Computed values

r2SCAN gives tetragonal YScGa₂N₄ in P4mm (remark: doubtful) an effective mass of electrons of 0.33 m0.

Measurements on NbC (Fm-3m) find a bulk modulus of 296 GPa. PBEsol predicts that rock salt NbC in Fm3̄m has a bulk modulus B of 322 GPa.